Computed values

Calculations on Ga3B5N6Sb2 in Pm, No. 6 with DFT (PBEsol) (remark: doubtful: the cells may differ in a second way, such as a distortion that only some of them made, so their differences needn't come from the stated change) yield a maximum first-shell bond length around boron of 1.565 Å. With hybrid DFT (HSE06), we obtain for Ga9Mn3Y in C2/m, No. 12 an average DOS within approximately ±0.4 eV of the Fermi level of 0.306 states/eV per atom, a spin polarization near EF of -23.13 % and a largest on-site spin moment of 3.534 μB.